First-principles data

Calculations on P21/c Hf0.5Zr0.5O2 with 6.25% of the cations replaced by Sr, charge-balanced by O vacancies at 3.12% site concentration (+2% biaxial strain relative to the polar phase's (111) plane, lowest-energy orientation for this phase, one Hf15Zr15Sr2O62 SQS cell) with r2SCAN meta-GGA (remark: not checked against measurements) yield a smallest pseudocubic lattice constant of 4.994 Å, an intermediate edge length of the pseudocubic cell of 5.174 Å and a longest pseudocubic lattice constant of 5.346 Å.

With DFT (PBEsol), we obtain for interstitial O at the coincidence interface of B20 CoSi(001) with bcc Ta(110) (Γ = 1/1.15 atoms/nm², 6:15 interface supercell, twisted by 1°, Ta lattice strained 2.7% and -3.2%) (remark: not checked against measurements; an idealized interface, with no sites tried inside the Ta; the interface was relaxed in a higher electronic state) a ΔE_seg for the preferred segregation site, vs an interstitial site in bulk CoSi (<0 = bound) of -5.16 eV.